First-principles data

Calculations on Ag4LaO4Y3 (No. 107) (+1% biaxial strain in the (100) plane) with PBEsol yield a volume of 18.8 Å³/atom.
Calculations on ordered Hg0.25Zn0.75Se (No. 121) with PET-MAD-S 1.6 (machine-learned potential) yield a volume of 24.3 Å³/atom.
With rev-vdW-DF2, we obtain for ClISc (No. 1) (P1 order) a volume of 28.5 Å³/atom.
With rVV10, we obtain for C2H7N3Se2 (No. 2) a volume of 10.7 Å³/atom.
Calculations on Fe5B2 (C2/c) with r2SCAN (remark: doubtful) yield a volume of 9.7 Å³/atom.
With r2SCAN, we obtain for trirutile CuO6Ta2 a volume of 11.4 Å³/atom.
Calculations on CoIn8 (No. 189) (+1.5% biaxial strain in the (0001) plane) with r2SCAN yield a volume of 23.7 Å³/atom.
With SOGGA11, we obtain for ordered Sn0.2Ge0.8Se (No. 71) (+1% uniaxial strain along [001]) a volume of 21.8 Å³/atom.